Simulation summary

amorphous ternary oxide containing indium and gallium in a mole ratio of 1 to 1, O atom (neighbours In at 2.14 Å (which has 6 O), In at 2.16 Å (4 O), In at 2.21 Å (5 O); 2.85 Å from the defect) at an O vacancy (charge +1; the missing O was bonded to 2 In and 1 Ga; nearest metals In at 2.1 Å, In at 2.3 Å, Ga at 3.3 Å, In at 3.4 Å and In at 3.6 Å); LAK on r²SCAN geometries (remark: a learned potential made the glass; it may ionize in a larger cell; this form is never the stable one in HSE06); s contribution to the local spin moment in the PAW sphere: 0.007 electrons; on-site p spin magnetisation within the PAW radius: 0.052 electrons